Calculated properties

Compound  System  Theory  Remark  Transition level above valence band of InP (-1/-2) [eV]
In vacancy in the interface region of Al$_{2}$O$_{3}$ on In-terminated InP(001)  0.2 Å into the InP from interface 1, the upper cation-terminated (001) face of InP against Al$_{2}$O$_{3}$, site bonded to 3 O + 2 P  HISS  one site in one model; one charge is only metastable; includes a wider rearrangement of the stack; not converged with the cell's size; a charge may be bound only by the small cell; the same calculation in HSE06 missed its lab check  -0.34